Simulation summary

Formula  Symmetry  Case  Functional  Calculated band gap Eg [eV]
orthorhombic NbCuNi₆  Cmmm, orthorhombic  -3% equibiaxial strain in (001)  PBEsol  0.0